First-principles data

Q: What does r2SCAN+D3(BJ) give for ordered SnS₀.₆Se₁.₄ [P3m1] (under biaxial strain of -1.5% in the (0001) plane)?
A: The theoretical minimum direct band gap is 1.268 eV.

Q: What does DFT-PBE give for a sheet of TaWS4 (on the lattice of TaWSe4)?
A: The electron work function is 5.93 eV.

Task: estimate the AM05 result for HfTi₅C₃N₃ [Cm] (under biaxial strain of +1.2% in the (100) plane).
Answer: electronic DOS in a window of about ±0.4 eV centered on the Fermi energy 0.317 states/eV per atom

Q: What does DFT-PBE give for InGaAsBi [Pmm2] (under biaxial strain of -2.4% in the (100) plane)?
A: The average volume per atom is 30.6 A^3/atom.

Q: What does DFT-PBEsol give for Au4InSb [R3]?
A: The average volume per atom is 19.7 A^3/atom.

Task: estimate the mBJ result for NaLaSn2O6 [I-42m] (remark: doubtful).
Answer: orientationally averaged effective hole mass (harmonic average) 2.323 mₑ

Task: estimate the r2SCAN+D3(BJ) result for ordered AlP₀.₄As₀.₆ [Cm] (remark: doubtful: it includes the strain energy of another functional's geometry).
Answer: formation energy per atom -0.65 eV per atom

Q: What does PET-OMAD-S (machine-learned potential) give for Hg3STe2 [P3m1] (+1.5% uniaxial strain along [0001], other dimensions held)?
A: The strain energy Es is 1.688 meV per atom and the uniaxial stress (tension positive) is 1.122 GPa.

Task: estimate the DFT-PBE result for Sr₂NbZrO₆ (strontium niobium zirconium oxide) [P4/mmm].
Answer: formation energy per atom -3.05 eV per atom

Task: estimate the DFT (LDA) result for intermetallic Fe₂Co₂Au₃ [I4mm] (remark: doubtful: it includes the strain energy of another functional's geometry).
Answer: formation energy per atom 0.23 eV per atom

Q: What does DFT-PBEsol give for a sheet of PbSn3O4 (+1.2% uniaxial strain along a shortest lattice vector)?
A: The cell parameter a is 4.114 Å, the b is 7.089 Å, the mean nearest-neighbour distance is 2.194 Å, the separation of the outermost nuclei along the surface normal is 2.407 Å, the shortest Sn–X distance (X in the first shell) is 2.148 Å and the largest Sn–ligand distance in the first coordination shell is 2.284 Å.

Q: What does SCAN give for SrMnSi₂ (strontium manganese silicide) [I4/mmm] (at a pressure of 8 GPa)?
A: The theoretical band gap Eg is 0.00 eV.